Computed values

## SnO2, sheet, -1% uniaxial strain in its plane, at right angles to a shortest lattice vector
PBE results
strain energy per atom: 1.212 meV/atom
in-plane uniaxial stress (+ tensile, − compressive): -1.231 N/m

## BaSrZrPbO6 in Pmm2
r2SCAN results
remark: doubtful
harmonic mean of the directional hole effective masses: 1.253 mₑ

## CdBe3Te4 in Cm, #8
PBEsol results
bulk modulus B_0: 53 GPa

## Hf2ZrTiO8 in P-4m2, #115
SevenNet-l3i5 (machine-learned potential) results
ΔH_f: -3.27 eV per atom